crystal & system & functional & remark & result \\
\hline
aqueous cleavage of the Si-N bond of SiCl(OH)2-NHSiH3 (a cluster model of nitride with leftover Cl) by H3PO4 & 3 added explicit waters, c(etchant) = 1 mol/L, along the associative path & LC-ωPBE-D3(BJ)/SMD//B3LYP-D4 & this method missed its lab check & Gibbs energy of the reactant complex relative to the separated reactants (25 °C) 18.8 kJ/mol; Gibbs energy of the first transition state relative to the separated reactants (Si-O forms, 25 °C) 41.5 kJ/mol; Gibbs energy of the first intermediate relative to the separated reactants (adduct, 25 °C) 15.4 kJ/mol; Gibbs energy of the second transition state relative to the separated reactants (2 H transfers, 25 °C) 21.7 kJ/mol; Gibbs energy of the second intermediate relative to the separated reactants (adduct, 25 °C) 2.0 kJ/mol; Gibbs energy of the third transition state relative to the separated reactants (Si-N breaks, 25 °C) 24.6 kJ/mol \\
In-O cleavage by HF(aq) in a model of In silicate (cluster: [In(OH)₃-OSi(OH)₃]⁻) & 3 additional explicit water molecules, 1 M etchant, pathway in which the metal first binds the incoming group & ωB97M-V/SMD//B3LYP-D4 & this method missed its lab check; includes the metal's uptake of water; the metal may hold too few waters; forms with a further bridge, which can be much lower, were left out & Gibbs energy of the reactant complex relative to the separated reactants (25 °C) -28.7 kJ/mol; Gibbs energy of the first transition state relative to the separated reactants (In-F forms, 25 °C) -1.2 kJ/mol; Gibbs energy of the first intermediate relative to the separated reactants (with the bond whole and a new group other than water on the metal, 25 °C) -38.4 kJ/mol; Gibbs energy of the second transition state relative to the separated reactants (2 H transfers, 25 °C) 1.6 kJ/mol; Gibbs energy of the second intermediate relative to the separated reactants (with the bond whole and a new group other than water on the metal, 25 °C) -17.4 kJ/mol; Gibbs energy of the third transition state relative to the separated reactants (In-O breaks, 25 °C) -4.5 kJ/mol \\
F⁻-promoted hydrolytic cleavage of the Si–N bond of SiF₃-NHSiH₃ (a cluster representing silicon nitride) in water & 3 added explicit waters, c(etchant) = 1 mol/L, along the associative path & DLPNO-CCSD(T)/CBS//B3LYP-D4 plus ωB97M-V/SMD solvation & this method missed its lab check & Gibbs energy of the reactant complex relative to the separated reactants (25 °C) 19.2 kJ/mol; Gibbs energy of the first transition state relative to the separated reactants (Si-F forms, 25 °C) 24.3 kJ/mol; Gibbs energy of the first intermediate relative to the separated reactants (adduct, 25 °C) -29.1 kJ/mol; Gibbs energy of the second transition state relative to the separated reactants (Si-O forms, 25 °C) 1.4 kJ/mol; Gibbs energy of the second intermediate relative to the separated reactants (adduct, 25 °C) 2.1 kJ/mol; Gibbs energy of the third transition state relative to the separated reactants (2 H transfers, 25 °C) 20.2 kJ/mol \\
the aqueous cleavage of the Si-Br bond of Si(SiH3)3-Br (a cluster model of silicon after a halogen's etch) by acid hydrolysis with H3O⁺ & 3 further explicit waters, etchant at 1 mol/L, associative path & PBE0-D3(BJ)/SMD//B3LYP-D4 & this method missed its lab check; a structure keeps a stray imaginary mode; probably too high, as the hydronium must stay beside the bond & Gibbs energy of the reactant complex relative to the separated reactants (25 °C) 32.1 kJ/mol \\
aqueous cleavage of the Si-Si bond of SiH3-SiH3 (a cluster model of silicon) by HF2⁻ with NH4⁺ & extra explicit H2O: 3, etchant: 1 mol/L, preassociated, mechanism: associative & r2SCAN-D4/SMD//B3LYP-D4 & this method missed its lab check & Gibbs energy of the reactant complex relative to the separated reactants (25 °C) 26.4 kJ/mol; Gibbs energy of the first transition state relative to the separated reactants (Si-F forms, 25 °C) 80.2 kJ/mol; Gibbs energy of the intermediate relative to the separated reactants (adduct, 25 °C) 66.2 kJ/mol; Gibbs energy of the second transition state relative to the separated reactants (Si-Si breaks and H transfer, 25 °C) 104.6 kJ/mol; Gibbs energy of the product complex relative to the separated reactants (25 °C) -64.4 kJ/mol \\
reaction of Si(NHSiH₃)F₂-NHSiH₃ (SiN cluster model) with liquid water to break the Si-N bond & associative pathway in pure water, 3 extra explicit H2O & ωB97M-V/SMD//B3LYP-D4 & this method missed its lab check & Gibbs energy of the reactant complex relative to the separated reactants (25 °C) 17.9 kJ/mol; Gibbs energy of the first transition state relative to the separated reactants (Si-O forms, 25 °C) 33.2 kJ/mol; Gibbs energy of the first intermediate relative to the separated reactants (adduct, 25 °C) 19.8 kJ/mol; Gibbs energy of the second intermediate relative to the separated reactants (adduct, 25 °C) 33.3 kJ/mol; Gibbs energy of the third intermediate relative to the separated reactants (adduct, 25 °C) -1.7 kJ/mol; Gibbs energy of the fourth transition state relative to the separated reactants (Si-N breaks, 25 °C) 6.7 kJ/mol \\
the aqueous cleavage of the Si-Si bond of SiH2(OH)-SiH2F (a cluster model of silicon) by water & 3 further explicit waters, in pure water, associative path & DLPNO-CCSD(T)/CBS//B3LYP-D4 plus ωB97M-V/SMD solvation & this method missed its lab check & Gibbs energy of the reactant complex relative to the separated reactants (25 °C) 18.1 kJ/mol; Gibbs energy of the first transition state relative to the separated reactants (Si-O forms and 2 H transfers, 25 °C) 90.0 kJ/mol; Gibbs energy of the intermediate relative to the separated reactants (adduct, 25 °C) 85.7 kJ/mol; Gibbs energy of the second transition state relative to the separated reactants (Si-Si breaks and 2 H transfers, 25 °C) 117.3 kJ/mol; Gibbs energy of the product complex relative to the separated reactants (25 °C) -99.0 kJ/mol \\
aqueous reaction of water with the SiGe model cluster SiH₂(GeH₃)-GeH₃ that breaks the Si–Ge bond & associative pathway in pure water, 3 extra explicit H2O & DLPNO-CCSD(T)/CBS//B3LYP-D4 plus ωB97M-V/SMD solvation & this method missed its lab check & Gibbs energy of the reactant complex relative to the separated reactants (25 °C) 22.8 kJ/mol; Gibbs energy of the first intermediate relative to the separated reactants (adduct, 25 °C) 126.5 kJ/mol; Gibbs energy of the second transition state relative to the separated reactants (Si-Ge breaks, 25 °C) 131.0 kJ/mol; Gibbs energy of the second intermediate relative to the separated reactants (with the bond broken and a new group on the center, 25 °C) 110.1 kJ/mol; Gibbs energy of the third transition state relative to the separated reactants (2 H transfers, 25 °C) 110.9 kJ/mol; Gibbs energy of the product complex relative to the separated reactants (25 °C) -27.5 kJ/mol \\
aqueous Si-Cl bond hydrolysis in the halogen-etched Si model cluster SiH₂(SiH₃)-Cl & associative pathway in pure water, 3 extra explicit H2O & ωB97M-V/C-PCM//B3LYP-D4 & this method missed its lab check & Gibbs energy of the reactant complex relative to the separated reactants (25 °C) 18.9 kJ/mol; Gibbs energy of the intermediate relative to the separated reactants (adduct, 25 °C) 15.7 kJ/mol; Gibbs energy of the second transition state relative to the separated reactants (Si-Cl breaks and 2 H transfers, 25 °C) 22.9 kJ/mol; Gibbs energy of the product complex relative to the separated reactants (25 °C) 5.8 kJ/mol \\
reaction of Si(NH₂)(OH)₂-NHSiH₃ (SiN cluster model) with liquid water to break the Si-N bond & associative pathway in pure water, 3 extra explicit H2O & PBE0-D3(BJ)/SMD//B3LYP-D4 & this method missed its lab check & Gibbs energy of the reactant complex relative to the separated reactants (25 °C) 10.5 kJ/mol; Gibbs energy of the first transition state relative to the separated reactants (Si-O forms and 2 H transfers, 25 °C) 44.7 kJ/mol; Gibbs energy of the first intermediate relative to the separated reactants (adduct, 25 °C) -8.2 kJ/mol; Gibbs energy of the second transition state relative to the separated reactants (H transfer, 25 °C) 25.5 kJ/mol; Gibbs energy of the second intermediate relative to the separated reactants (adduct, 25 °C) 26.7 kJ/mol; Gibbs energy of the third intermediate relative to the separated reactants (adduct, 25 °C) 14.7 kJ/mol \\
the aqueous cleavage of the Ge-Si bond of Ge(OSiH3)2(SiH3)-SiH3 (a cluster model of SiGe under its native oxide) by F⁻ & 3 further explicit waters, etchant at 1 mol/L, associative path & ωB97M-V/SMD//B3LYP-D4 & this method missed its lab check & Gibbs energy of the reactant complex relative to the separated reactants (25 °C) 8.5 kJ/mol; Gibbs energy of the first intermediate relative to the separated reactants (adduct, 25 °C) 16.2 kJ/mol; Gibbs energy of the second transition state relative to the separated reactants (Ge-O forms and Ge-Si breaks, 25 °C) 130.3 kJ/mol; Gibbs energy of the second intermediate relative to the separated reactants (with the bond broken and a new group on the center, 25 °C) 125.4 kJ/mol; Gibbs energy of the product complex relative to the separated reactants (25 °C) -17.7 kJ/mol \\
Si–O scission by OH⁻(aq) in Si(OH)₃-OPO(OH)₂ (PSG cluster model) & 3 added explicit waters, c(etchant) = 1 mol/L, along the associative path & PBE0-D3(BJ)/SMD//B3LYP-D4 & this method missed its lab check & Gibbs energy of the reactant complex relative to the separated reactants (25 °C) -98.1 kJ/mol; Gibbs energy of the first transition state relative to the separated reactants (Si-O forms and H transfer, 25 °C) -49.3 kJ/mol; Gibbs energy of the intermediate relative to the separated reactants (adduct, 25 °C) -52.2 kJ/mol; Gibbs energy of the second transition state relative to the separated reactants (Si-O breaks, 25 °C) -48.4 kJ/mol; Gibbs energy of the product complex relative to the separated reactants (25 °C) -90.5 kJ/mol \\
cleavage of the Al-O bond in Al(OH)₂(H₂O)-OSi(OH)₃ (a model cluster for Al silicate) by aqueous HBr & 3 more waters included explicitly, 1 mol dm⁻³ etchant with its components already associated, metal first takes up the new ligand & r2SCAN-D4/SMD//B3LYP-D4 & this method missed its lab check; includes the metal's uptake of water; the metal may hold too few waters; forms with a further bridge, which can be much lower, were left out & Gibbs energy of the reactant complex relative to the separated reactants (25 °C) -34.2 kJ/mol; Gibbs energy of the first transition state relative to the separated reactants (Al-Br forms and 3 H transfers, 25 °C) 4.2 kJ/mol; Gibbs energy of the intermediate relative to the separated reactants (with the bond whole and a new group other than water on the metal, 25 °C) 11.2 kJ/mol; Gibbs energy of the second transition state relative to the separated reactants (Al-O breaks, 25 °C) 25.7 kJ/mol; Gibbs energy of the product complex relative to the separated reactants (25 °C) 1.8 kJ/mol \\
the aqueous cleavage of the Ga-N bond of [Ga(OH)3-NH2]⁻ (a cluster model of GaN in an alkali) by HF2⁻ & 3 further explicit waters, etchant at 1 mol/L, a path on which the metal first binds the new group & ωB97M-V/C-PCM//B3LYP-D4 & this method missed its lab check; continuum solvation is poor at so high a charge; includes the metal's uptake of water; the metal may hold too few waters & Gibbs energy of the reactant complex relative to the separated reactants (25 °C) -22.0 kJ/mol; Gibbs energy of the first transition state relative to the separated reactants (Ga-F forms, 25 °C) -11.7 kJ/mol; Gibbs energy of the intermediate relative to the separated reactants (with the bond whole and a new group other than water on the metal, 25 °C) -39.7 kJ/mol; Gibbs energy of the second transition state relative to the separated reactants (Ga-N breaks, 25 °C) -28.7 kJ/mol; Gibbs energy of the product complex relative to the separated reactants (25 °C) -37.2 kJ/mol \\
aqueous cleavage of the Si-Si bond of SiH3-SiH3 (a cluster model of silicon) by water & direct pathway with no adduct intermediate, in pure water, 3 extra water molecules treated explicitly & r2SCAN-D4/SMD//B3LYP-D4 & this method missed its lab check & Gibbs energy of the reactant complex relative to the separated reactants (25 °C) 17.8 kJ/mol; Gibbs energy of the first transition state relative to the separated reactants (Si-O forms, Si-Si breaks and 2 H transfers, 25 °C) 124.6 kJ/mol; Gibbs energy of the intermediate relative to the separated reactants (with the bond broken and a new group on the center, 25 °C) 99.7 kJ/mol; Gibbs energy of the product complex relative to the separated reactants (25 °C) -50.1 kJ/mol \\
the aqueous cleavage of the Si-N bond of Si(NH2)3-NHSiH3 (a cluster model of silicon nitride) by OH⁻ & 3 further explicit waters, etchant at 1 mol/L, associative path & LC-ωPBE-D3(BJ)/SMD//B3LYP-D4 & this method missed its lab check & Gibbs energy of the reactant complex relative to the separated reactants (25 °C) 30.1 kJ/mol; Gibbs energy of the first transition state relative to the separated reactants (Si-O forms, 25 °C) 69.7 kJ/mol; Gibbs energy of the first intermediate relative to the separated reactants (adduct, 25 °C) 47.7 kJ/mol; Gibbs energy of the second transition state relative to the separated reactants (H transfer, 25 °C) 68.6 kJ/mol; Gibbs energy of the second intermediate relative to the separated reactants (adduct, 25 °C) 67.4 kJ/mol; Gibbs energy of the product complex relative to the separated reactants (25 °C) -5.0 kJ/mol \\
Hf–O bond cleavage in Hf(OH)₃-OHf(OH)₃ (a cluster model of HfO₂) by Cl⁻ in aqueous solution & 3 additional explicit water molecules, 1 M etchant, pathway in which the metal first binds the incoming group & ωB97M-V/SMD//B3LYP-D4 & this method missed its lab check; includes the metal's uptake of water; the metal may hold too few waters; forms with a further bridge, which can be much lower, were left out & Gibbs energy of the reactant complex relative to the separated reactants (25 °C) -85.7 kJ/mol; Gibbs energy of the first transition state relative to the separated reactants (Hf-Cl forms, 25 °C) -61.8 kJ/mol; Gibbs energy of the intermediate relative to the separated reactants (with the bond whole and a new group other than water on the metal, 25 °C) -105.8 kJ/mol; Gibbs energy of the second transition state relative to the separated reactants (Hf-O breaks, 25 °C) -41.7 kJ/mol; Gibbs energy of the product complex relative to the separated reactants (25 °C) -50.2 kJ/mol \\
acid hydrolysis of the Si–N bond in the silicon nitride cluster model Si(OH)₃-NH₂ by H₃O⁺ in aqueous solution & 4 added explicit waters, c(etchant) = 1 mol/L, along the associative path & LC-ωPBE-D3(BJ)/SMD//B3LYP-D4 & this method missed its lab check & Gibbs energy of the reactant complex relative to the separated reactants (25 °C) -14.9 kJ/mol; Gibbs energy of the first transition state relative to the separated reactants (Si-O forms, 25 °C) 0.0 kJ/mol; Gibbs energy of the first intermediate relative to the separated reactants (adduct, 25 °C) -22.0 kJ/mol; Gibbs energy of the second intermediate relative to the separated reactants (adduct, 25 °C) -8.7 kJ/mol; Gibbs energy of the third transition state relative to the separated reactants (Si-N breaks, 25 °C) 8.3 kJ/mol; Gibbs energy of the product complex relative to the separated reactants (25 °C) -74.6 kJ/mol \\
the aqueous cleavage of the Si-N bond of Si(NH2)2F-NH2 (a cluster model of silicon nitride) by water & 3 further explicit waters, in pure water, associative path & PBE0-D3(BJ)/SMD//B3LYP-D4 & this method missed its lab check & Gibbs energy of the reactant complex relative to the separated reactants (25 °C) 10.2 kJ/mol; Gibbs energy of the first transition state relative to the separated reactants (Si-O forms, 25 °C) 40.1 kJ/mol; Gibbs energy of the first intermediate relative to the separated reactants (adduct, 25 °C) 38.3 kJ/mol; Gibbs energy of the second transition state relative to the separated reactants (3 H transfers, 25 °C) 52.3 kJ/mol; Gibbs energy of the second intermediate relative to the separated reactants (adduct, 25 °C) -27.7 kJ/mol; Gibbs energy of the third transition state relative to the separated reactants (Si-N breaks, 25 °C) -3.0 kJ/mol \\
Si–N bond cleavage by H₃PO₄ together with H₃O⁺ in the silicon nitride cluster model Si(NHSiH₃)₃-NH₂ in aqueous solution & extra explicit H2O: 3, etchant: 1 mol/L, preassociated, mechanism: associative & r2SCAN-D4/SMD//B3LYP-D4 & this method missed its lab check & Gibbs energy of the reactant complex relative to the separated reactants (25 °C) -19.8 kJ/mol; Gibbs energy of the first intermediate relative to the separated reactants (adduct, 25 °C) -30.0 kJ/mol; Gibbs energy of the second transition state relative to the separated reactants (H transfer, 25 °C) -35.3 kJ/mol; Gibbs energy of the second intermediate relative to the separated reactants (adduct, 25 °C) -53.1 kJ/mol; Gibbs energy of the third transition state relative to the separated reactants (Si-N breaks, 25 °C) -35.8 kJ/mol; Gibbs energy of the product complex relative to the separated reactants (25 °C) -94.7 kJ/mol \\
aqueous Si-Si cleavage reaction between HF and the Si(SiH₃)₂(OH)-SiH₃ cluster model of silicon & 4 added explicit waters, c(etchant) = 1 mol/L, along the associative path & ωB97M-V/C-PCM//B3LYP-D4 & this method missed its lab check & Gibbs energy of the reactant complex relative to the separated reactants (25 °C) 25.9 kJ/mol; Gibbs energy of the first transition state relative to the separated reactants (Si-F forms, 25 °C) 81.5 kJ/mol; Gibbs energy of the first intermediate relative to the separated reactants (adduct, 25 °C) 69.2 kJ/mol; Gibbs energy of the second transition state relative to the separated reactants (Si-Si breaks, 25 °C) 103.9 kJ/mol; Gibbs energy of the second intermediate relative to the separated reactants (with the bond broken and a new group on the center, 25 °C) 90.8 kJ/mol; Gibbs energy of the third transition state relative to the separated reactants (H transfer, 25 °C) 93.7 kJ/mol \\
Si–O bond cleavage in Si(OH)F₂-OSiH₃ (a cluster model of SiO₂) by HF₂⁻ in aqueous solution & 1 further explicit water, etchant at 1 mol/L, associative path & r2SCAN-D4/SMD//B3LYP-D4 & this method missed its lab check; with so few waters the separated reactants lie too high, so the etchant seems too reactive & Gibbs energy of the reactant complex relative to the separated reactants (25 °C) 4.8 kJ/mol; Gibbs energy of the first transition state relative to the separated reactants (Si-F forms and H transfer, 25 °C) 12.0 kJ/mol; Gibbs energy of the intermediate relative to the separated reactants (adduct, 25 °C) -11.7 kJ/mol; Gibbs energy of the second transition state relative to the separated reactants (Si-O breaks and H transfer, 25 °C) 23.1 kJ/mol; Gibbs energy of the product complex relative to the separated reactants (25 °C) -27.1 kJ/mol \\
Si-Cl cleavage by H2O(l) in SiH₃-Cl & associative pathway in pure water, 3 extra explicit H2O & DLPNO-CCSD(T)/CBS//B3LYP-D4 plus ωB97M-V/SMD solvation & this method missed its lab check & Gibbs energy of the reactant complex relative to the separated reactants (25 °C) 21.6 kJ/mol; Gibbs energy of the intermediate relative to the separated reactants (adduct, 25 °C) 18.0 kJ/mol; Gibbs energy of the second transition state relative to the separated reactants (Si-Cl breaks and H transfer, 25 °C) 33.5 kJ/mol; Gibbs energy of the product complex relative to the separated reactants (25 °C) 2.2 kJ/mol \\
aqueous cleavage of the Si-C bond of Si(OH)3-CH2Cl (a cluster model of a low-k film, as made or after a plasma) by OH⁻ & 3 added explicit waters, c(etchant) = 1 mol/L, along the associative path & ωB97M-V/C-PCM//B3LYP-D4 & this method missed its lab check & Gibbs energy of the reactant complex relative to the separated reactants (25 °C) -20.2 kJ/mol; Gibbs energy of the first transition state relative to the separated reactants (Si-O forms and H transfer, 25 °C) 36.8 kJ/mol; Gibbs energy of the intermediate relative to the separated reactants (adduct, 25 °C) 5.3 kJ/mol; Gibbs energy of the second transition state relative to the separated reactants (Si-C breaks and H transfer, 25 °C) 66.3 kJ/mol; Gibbs energy of the product complex relative to the separated reactants (25 °C) -110.8 kJ/mol \\